Calculated properties

Calculations on the S-decorated Σ19 (116)/[1-10] STGB in BCC Mo (1.63 solute atoms per nm²) with r²SCAN (remark: this method missed its lab check) yield an E_seg at the most stable site (reference: most stable site in bulk Mo, negative = bound) of -3.31 eV.